ordered MoGe0.5Si1.5 (110) in P4mm, No. 99, 9.1 Å film
functional: DFT-PBEsol
surface energy per unit area: 2.27 J/m2

Ru2Si in C2/m, (100) surface, 19.4 Å film
functional: DFT-PBEsol
surface energy per unit area: 3.04 J/m2